Computed values

SCAN+rVV10 run on HfPt5 intermetallic (Cmmm) finished: mean atomic volume = 15.2 Å³ per atom